DFT results

1. HgPdLa₂Sb₂O₂ [P4̄m2]: r²SCAN density of electronic states g(E) within roughly 0.2 eV on either side of the Fermi level 0.301 states/eV per atom
2. Pb₄Na₂Rb₂SbAs₃ [Cm], -1% biaxial strain in the (001) plane: SevenNet-l3i5 (machine-learned potential) strain energy 0.608 meV per atom, ⟨σ∥⟩ (tension positive) -0.274 GPa
3. Zr₂SnSrO₆ [R3], at 4 GPa: TM (remark: doubtful) directionally averaged hole effective mass (harmonic mean) 2.918 m_e
4. AgCu₇ [Fm3̄m], on the lattice of Pd7Ag: r²SCAN density of electronic states g(E) within roughly 0.2 eV on either side of the Fermi level 0.343 states/eV per atom, elastic stiffness c11 58.64 GPa, elastic stiffness c12 27.07 GPa
5. CoPS [Pmn2₁]: PBEsol+DMFT largest persistent d-electron local moment in the paramagnet 0.035 Bohr magnetons, max. instantaneous d moment 1.302 Bohr magnetons
6. NiNbSi [Pnma]: BEEF-vdW average volume per atom 13.7 Å³/atom
7. Pd₈Pt₂Mn [C2/m], spins alternating (010) planes: r²SCAN density of electronic states g(E) within roughly 0.4 eV on either side of the Fermi level 1.238 states/eV per atom, largest local magnetic moment (spin contribution) 4.271 Bohr magnetons, ΔE vs. FM start 17.30 meV per Mn atom
8. Hf2PtSe6 [R-3]: LDA (remark: doubtful: it includes the strain energy of another functional's geometry) E_f -0.94 eV atom⁻¹
9. Hf4Se2TeS5 [Cm]: SCAN+rVV10 (remark: doubtful) directionally averaged hole effective mass (harmonic mean) 0.306 m_e
10. delafossite CoPdO₂ [R3̄m], -2% uniaxial strain along [0001]: PBEsol+DMFT largest persistent d-electron local moment in the paramagnet 0.051 Bohr magnetons, max. instantaneous d moment 1.030 Bohr magnetons, quasi-particle mass in units of the bare band mass 1.210
11. Zn₂Mg₄S₃Te₃ [P3m1]: PBEsol (remark: without LO-TO splitting) highest phonon wavenumber at q = 0 (without LO–TO splitting) 371 cm-1
12. CoBa₃ [Cmmm]: HSE06 lowest Γ-point phonon frequency excluding acoustic modes (imaginary reported as negative) -40.79 cm-1